When an O vacancy plus 2 H near the a-SiO2/a-InGaZnO4 heterointerface, model 2 (1.3 Å into the a-InGaZnO4 from interface 2) is calculated with TASK (remark: one site in one model; one charge is only metastable; the glass itself may hold the carrier; the passivant doesn't stay bonded at the defect; the same calculation in HSE06 missed its lab check), the ε(+2/+1) − E_VBM, a-InGaZnO4 is 3.40 eV.

When N on O's site near the interface of amorphous Al2O3 on amorphous InGaZnO4 (2.5 Å into the amorphous InGaZnO4 from interface 1) is calculated with r²SCAN (remark: one site in one model; the glass itself may hold the carrier; a nearby site is lower; a lower state of another sort isn't counted; includes a wider rearrangement of the stack; the same calculation in HSE06 missed its lab check), the ε(+2/+1) − E_VBM, a-InGaZnO4 is 0.84 eV.